Calculated properties

Task: estimate the PW91 result for CoNiSi4 [R-3m, #166] (+1.5% uniaxial strain along [0001]).
Answer: volume 13 Å³ per atom